Calculated properties

AgBiTe2 in R-3m / r2SCAN+rVV10 / net magnetic moment μ 0.0 μB per atom
Ni4MnO5 in I4/m / r2SCAN+U / net magnetic moment μ 0.0 μB per atom